DFT results

r2SCAN run on GaB4N3P2 (Cm) finished: volume = 9.4 Å³ per atom
EAM (force field) run on WPtAg (P4/nmm) finished: volume = 16.4 Å³ per atom
vdW-DF3-opt1 run on AlInO2Cl2 (Pmm2) finished: volume = 17.0 Å³ per atom
HSE06 run on Ti2ZnN MAX phase, +2% biaxial strain in the (0001) plane finished: volume = 13.4 Å³ per atom